{"compound": "gaseous Ni(C2Me2)(CO)3", "system": "name: (2-butyne)tricarbonylnickel", "method": "ωB97M-V//ωB97X-D3(BJ)", "remark": "not checked against measurements; the double hybrid and the other functionals disagree", "vertical ionization energy [eV]": 7.20, "adiabatic ionization energy [eV]": 6.66}
{"compound": "gaseous GaH2(OMe)", "system": "name: dihydrido(methoxo)gallium", "method": "CCSD(T)//ωB97X-D3(BJ)", "remark": "not checked against measurements", "vertical ionization energy [eV]": 10.36, "adiabatic ionization energy [eV]": 9.57, "adiabatic electron affinity [eV]": 0.22, "anion vertical detachment energy [eV]": 1.08}
{"compound": "gaseous LaCl2", "system": "name: lanthanum dichloride", "method": "B2GP-PLYP-D3(BJ)//ωB97X-D3(BJ)", "vertical ionization energy [eV]": 6.04}
{"compound": "gaseous TiCl", "system": "name: titanium monochloride", "method": "ωB97M-V//ωB97X-D3(BJ)", "vertical ionization energy [eV]": 6.96}
{"compound": "gaseous Mo(allyl)(CO)2", "system": "name: (allyl)dicarbonylmolybdenum", "method": "r2SCAN-D4//ωB97X-D3(BJ)", "remark": "not checked against measurements; a ground state's spin is unsure", "vertical ionization energy [eV]": 7.31, "adiabatic ionization energy [eV]": 6.82, "vertical electron affinity [eV]": 1.48, "adiabatic electron affinity [eV]": 1.86}
{"compound": "gaseous InCl2(NEtMe)", "system": "name: dichloro(ethylmethylamido)indium", "method": "ωB97M-V//ωB97X-D3(BJ)", "remark": "not checked against measurements", "vertical ionization energy [eV]": 8.46, "vertical electron affinity [eV]": 0.28, "adiabatic electron affinity [eV]": 1.79, "anion vertical detachment energy [eV]": 2.71}
{"compound": "gaseous HfCl(NMe2)", "system": "name: chloro(dimethylamido)hafnium", "method": "CCSD(T)//ωB97X-D3(BJ)", "remark": "not checked against measurements; the spin-orbit correction may lower a closed shell slightly too much", "vertical ionization energy [eV]": 6.97, "adiabatic ionization energy [eV]": 6.71, "vertical electron affinity [eV]": 0.37, "adiabatic electron affinity [eV]": 0.54}
{"compound": "gaseous NiMe2", "system": "name: dimethylnickel", "method": "CCSD(T)//ωB97X-D3(BJ)", "remark": "not checked against measurements; a ground state's spin is unsure", "vertical ionization energy [eV]": 8.67, "vertical electron affinity [eV]": 1.41, "adiabatic electron affinity [eV]": 1.77}
{"compound": "gaseous Zn(acac)2", "system": "name: bis(acetylacetonato)zinc", "method": "B2GP-PLYP-D3(BJ)//ωB97X-D3(BJ)", "remark": "not checked against measurements", "vertical ionization energy [eV]": 8.51, "adiabatic ionization energy [eV]": 8.00, "adiabatic electron affinity [eV]": -0.03, "anion vertical detachment energy [eV]": 0.30}
{"compound": "gaseous [CuBr]2", "system": "name: copper monobromide dimer", "method": "PBE0-D3(BJ)//ωB97X-D3(BJ)", "vertical ionization energy [eV]": 8.89}
{"compound": "gaseous SnI4", "system": "name: tin tetraiodide", "method": "CCSD(T)//ωB97X-D3(BJ)", "remark": "not checked against measurements", "vertical ionization energy [eV]": 9.58, "adiabatic ionization energy [eV]": 9.17, "adiabatic electron affinity [eV]": 2.73}
{"compound": "gaseous COI2", "system": "name: diiodooxocarbon", "method": "CCSD(T)//ωB97X-D3(BJ)", "vertical ionization energy [eV]": 9.65, "adiabatic ionization energy [eV]": 9.55}
{"compound": "gaseous Ti(NMe2)(OH)", "system": "name: (dimethylamido)(hydroxo)titanium", "method": "ωB97M-V//ωB97X-D3(BJ)", "remark": "not checked against measurements", "vertical ionization energy [eV]": 6.27, "adiabatic ionization energy [eV]": 6.12, "vertical electron affinity [eV]": 0.30, "adiabatic electron affinity [eV]": 0.43, "anion vertical detachment energy [eV]": 0.45}
{"compound": "gaseous Co(SiH3)", "system": "name: (silyl)cobalt", "method": "CCSD(T)//ωB97X-D3(BJ)", "remark": "not checked against measurements", "vertical ionization energy [eV]": 7.81, "adiabatic ionization energy [eV]": 7.62, "vertical electron affinity [eV]": 0.81}
{"compound": "gaseous ZrMe2", "system": "name: dimethylzirconium", "method": "ωB97M-V//ωB97X-D3(BJ)", "remark": "not checked against measurements; a ground state's spin is unsure", "vertical ionization energy [eV]": 6.28, "adiabatic ionization energy [eV]": 6.12, "vertical electron affinity [eV]": 0.62, "adiabatic electron affinity [eV]": 0.72}
{"compound": "gaseous CdS", "system": "name: cadmium monosulfide", "method": "r2SCAN-D4//ωB97X-D3(BJ)", "remark": "not checked against measurements", "vertical ionization energy [eV]": 8.25, "adiabatic ionization energy [eV]": 8.19, "vertical electron affinity [eV]": 2.42, "adiabatic electron affinity [eV]": 2.47, "anion vertical detachment energy [eV]": 2.51}